Computed values

* aqueous oxidation of the Si-Si bond of SiH(OH)-SiH2 in the ring SiH(OH)(SiH2)3 (a cluster model of amorphous silicon) by HO2⁻, reactants plus 3 explicit H2O, etchant conc. 1 M, multistep oxidative route: ωB97M-V/SMD//B3LYP-D4 (remark: this method missed its lab check) free energy of the pre-reaction complex with respect to the isolated reactants at 25 °C -10.0 kJ mol⁻¹, first transition-state free energy referenced to the reactants at infinite separation (silicon–oxygen bond formation, 25 °C) 10.1 kJ mol⁻¹, ΔG of the adduct intermediate with respect to the separate reactants at 25 °C -14.9 kJ mol⁻¹, ΔG(TS2) vs. separated reactants (Si–O formation, Si–Si and O–O scission, H transfer, 25 °C) -5.4 kJ mol⁻¹, G(product complex) − G(separated reactants) at 25 °C -569.5 kJ mol⁻¹
* aqueous oxidation of the Si-Si bond of SiH2-SiH2 in the ring SiH2(SiH2)3 (a cluster model of amorphous silicon) by peracetic acid, reactants plus 3 explicit H2O, etchant conc. 1 M, multistep oxidative route: ωB97M-V/SMD//B3LYP-D4 (remark: this method missed its lab check) free energy of the pre-reaction complex with respect to the isolated reactants at 25 °C 25.4 kJ mol⁻¹, G(intermediate) − G(separated reactants) with the bond still intact at 25 °C 81.0 kJ mol⁻¹, relative Gibbs energy of TS2 at 25 °C (forming Si–O, breaking Si–Si and O–O, 2 H transfers, separated reactants = 0) 93.6 kJ mol⁻¹, G(product complex) − G(separated reactants) at 25 °C -504.8 kJ mol⁻¹
* aqueous Si–N bond cleavage in SiF₃-NHSiH₃ (Si3N4 cluster model) by H2O with the assistance of H₂SO₄, with 3 extra water molecules treated explicitly, 1 mol L⁻¹ preassembled etchant, via an associative pathway: PBE0-D3(BJ)/SMD//B3LYP-D4 (remark: this method missed its lab check) free energy of the pre-reaction complex with respect to the isolated reactants at 25 °C 27.1 kJ mol⁻¹, first transition-state free energy referenced to the reactants at infinite separation (silicon–oxygen bond formation, 25 °C) 48.1 kJ mol⁻¹, ΔG of the first intermediate (adduct) vs. separated reactants at 25 °C 20.6 kJ mol⁻¹, Gibbs energy ΔG of transition state 2 (transfer of hydrogen) relative to the infinitely separated reactants at 25 °C 22.6 kJ mol⁻¹, G(INT2, adduct) − G(separated reactants) at 25 °C 17.0 kJ mol⁻¹, ΔG‡ for Si-O bond formation via TS3 measured from the separated reactants at 25 °C 25.4 kJ mol⁻¹
* scission of the Si-N bond of Si(OH)₃-NH₂ (a Si3N4 model cluster) by H₂F₃⁻ in aqueous solution, 3 additional explicit water molecules, 1 M etchant, associative mechanism: LC-ωPBE-D3(BJ)/SMD//B3LYP-D4 (remark: this method missed its lab check) free energy of the pre-reaction complex with respect to the isolated reactants at 25 °C -3.3 kJ mol⁻¹, Gibbs free energy of the first transition state (Si-F bond formation and H transfer) relative to the separated reactants at 25 °C 20.6 kJ mol⁻¹, ΔG of the adduct intermediate with respect to the separate reactants at 25 °C -38.3 kJ mol⁻¹, ΔG‡(TS2) with respect to the separated reactants for Si–N bond scission at 25 °C -17.4 kJ mol⁻¹, G(product complex) − G(separated reactants) at 25 °C -67.9 kJ mol⁻¹
* reaction in which H₃PO₄ cleaves the Zr–N bond of Zr(OH)₃-NHZr(OH)₃, a model fragment of an oxidised zirconium nitride surface, in an aqueous medium, plus 3 explicit H2O, etchant conc. 1 M, route beginning with attachment of the incoming group to the metal: LC-ωPBE-D3(BJ)/SMD//B3LYP-D4 (remark: this method missed its lab check; includes the metal's uptake of water; the metal may hold too few waters; forms with a further bridge, which can be much lower, were left out) free energy of the pre-reaction complex with respect to the isolated reactants at 25 °C -159.2 kJ mol⁻¹, first transition-state free energy referenced to the reactants at infinite separation (zirconium–oxygen bond formation, 25 °C) -156.9 kJ mol⁻¹, G_rel of the intermediate after coordination of a new non-water ligand to the metal and before bond cleavage (25 °C, reference: separated reactants) -197.7 kJ mol⁻¹, G(product complex) − G(separated reactants) at 25 °C -232.9 kJ mol⁻¹
* Al–O bond cleavage in Al(OH)F(H₂O)-OAl(OH)₂(H₂O) (a cluster model of Al₂O₃) by HF in aqueous solution, plus 3 explicit H2O, etchant conc. 1 M, route beginning with attachment of the incoming group to the metal: PBE0-D3(BJ)/SMD//B3LYP-D4 (remark: this method missed its lab check; includes the metal's uptake of water; the metal may hold too few waters; forms with a further bridge, which can be much lower, were left out) free energy of the pre-reaction complex with respect to the isolated reactants at 25 °C -31.9 kJ mol⁻¹, Gibbs free energy of the first transition state (Al-F bond formation and H transfer) relative to the separated reactants at 25 °C 23.3 kJ mol⁻¹, G_rel of the intermediate after coordination of a new non-water ligand to the metal and before bond cleavage (25 °C, reference: separated reactants) -63.4 kJ mol⁻¹, ΔG‡(TS2) with respect to the separated reactants for Al–O bond scission at 25 °C -16.2 kJ mol⁻¹, G(product complex) − G(separated reactants) at 25 °C -47.6 kJ mol⁻¹
* the aqueous cleavage of the Si-N bond of Si(NH2)3-NHCH3 (a cluster model of SiCN) by acid hydrolysis with H3O⁺, 3 further explicit waters, etchant at 1 mol/L, associative path: ωB97M-V/C-PCM//B3LYP-D4 (remark: this method missed its lab check) free energy of the pre-reaction complex with respect to the isolated reactants at 25 °C -35.1 kJ mol⁻¹, first transition-state free energy referenced to the reactants at infinite separation (silicon–oxygen bond formation, 25 °C) -13.3 kJ mol⁻¹, ΔG of the first intermediate (adduct) vs. separated reactants at 25 °C -22.2 kJ mol⁻¹, G_rel of the 2nd TS (3 H transfers, T = 25 °C, zero at isolated reactants) -9.1 kJ mol⁻¹, G(INT2, adduct) − G(separated reactants) at 25 °C -99.6 kJ mol⁻¹, free energy of the third transition state (Si-N bond breaking) with respect to the isolated reactants at 25 °C -60.9 kJ mol⁻¹
* Si(CH₃)(NH₂)₂–NHSiH₃ + H2O (aqueous Si–N cleavage assisted by H₃PO₄, SiCN cluster model), 3 additional explicit water molecules, 1 M etchant, associative mechanism: ωB97M-V/C-PCM//B3LYP-D4 (remark: this method missed its lab check) free energy of the pre-reaction complex with respect to the isolated reactants at 25 °C -5.6 kJ mol⁻¹, first transition-state free energy referenced to the reactants at infinite separation (silicon–oxygen bond formation, 25 °C) 37.8 kJ mol⁻¹, ΔG of the first intermediate (adduct) vs. separated reactants at 25 °C 9.8 kJ mol⁻¹, G_rel of the 2nd TS (2 H transfers, T = 25 °C, zero at isolated reactants) 22.5 kJ mol⁻¹, G(INT2, adduct) − G(separated reactants) at 25 °C -33.1 kJ mol⁻¹, Gibbs energy ΔG of transition state 3 (hydrogen transfer step) with respect to infinitely separated reactants at 25 °C 5.2 kJ mol⁻¹